DFT-PBEsol predicts that a substitutional N impurity at the O site (NO) (site 2 of 3) in tetragonal MnSr$_{2}$Ge$_{2}$O$_{7}$ (space group No. 113) (substituted fraction x = 1/28) has a net spin magnetic moment per cell of 19 Bohr magnetons and a maximum atom-resolved spin moment of 4.011 Bohr magnetons.
DFT-PBEsol gives the tetragonal GaRh$_{2}$V (100) surface (space group No. 139) (5.9 Å thick) a density of states N(E) averaged over approximately E$_{F}$ ± 0.2 eV of 1.133 states/eV per atom, a spin polarization near E$_{F}$ of 29.65 % and a maximum atom-resolved spin moment of 1.266 Bohr magnetons.
DFT-HSE06 predicts that tetragonal AlZnTi$_{2}$ (space group No. 123) (remark: doubtful: it includes the strain energy of another functional's geometry) has an E$_{f}$ of -0.3 eV/atom.
DFT-r2SCAN predicts that the orthorhombic ordered In$_{0.5}$Al$_{0.5}$P$_{0.5}$As$_{0.5}$ (100) surface (space group No. 31) (10.2 Å thick) has an ionization energy of 5.6 eV.
DFT-r2SCAN gives a neutral Te antisite on the Se site (TeSe) in a sheet of Pt$_{3}$TeS$_{4}$Se (simulation box of 36 atoms) (remark: doubtful) an E$_{vac}$ − E$_{CBM}$ of 4.0 eV.
PET-OMat-S (machine-learned potential) gives triclinic Pt$_{4}$Ni$_{3}$CoSe$_{16}$ (space group No. 1) (remark: doubtful: it includes the strain energy of another functional's geometry) an E$_{f}$ of -0.3 eV/atom.
DFT-PBEsol gives the rhombohedral Ga$_{4}$Cu$_{2}$NiSr (10$\bar{1}$0) surface (space group No. 166) (4.7 Å thick) a vacuum work function of 3.8 eV.
DFT-PBEsol predicts that Na2CdSiSe4 (space group I-42m) has a lowest optical phonon frequency at Γ (imaginary shown as negative) of 55.45 cm⁻¹.
DFT-HSE06 predicts that the tetragonal La$_{2}$O (110) surface (space group No. 123) (7.7 Å thick) (remark: doubtful) has a density of states N(E) averaged over approximately E$_{F}$ ± 0.2 eV of 0.690 states/eV per atom.
DFT (LDA) gives black zinc diphosphide an E$_{f}$ of -0.3 eV/atom. Experiment gives ZnP2 (phase not stated) a formation enthalpy of -101.7 kJ/mol, or -0.3513 eV/atom (298 K, relative to white phosphorus).
PET-OMat-S (machine-learned potential) gives PtCdAg3 (space group Cm) an E$_{f}$ of -0.1 eV/atom.
DFT-PBEsol predicts that the (110) surface of ZrNb3C2N2 (space group P4/mmm) (8.9 Å film) has a vacuum work function of 3.2 eV.
DFT-PBEsol gives monoclinic Ga$_{2}$Au$_{8}$Mg (space group No. 12) an elastic Debye temperature θ$_{D}$ of 170.4 K.
DFT-HSE06 predicts that tetragonal ordered AmAs$_{0.5}$P$_{0.5}$ (space group No. 123) (remark: doubtful: it includes the strain energy of another functional's geometry) has a formation energy referenced to the Fm$\bar{3}$m phases of AmP and AmAs of -55.40 meV/atom.
DFT-PBEsol gives tetragonal Zn$_{5}$Ni$_{4}$Ir (space group No. 123) a density of states N(E) averaged over approximately E$_{F}$ ± 0.2 eV of 0.414 states/eV per atom.
r²SCAN+rVV10 gives a neutral Sc antisite on the Se site (ScSe) in tetragonal ordered ScSe$_{0.8}$S$_{0.2}$ (space group No. 87) (relative to the pure elements, supercell of 30 atoms) a formation energy of 6.4 eV.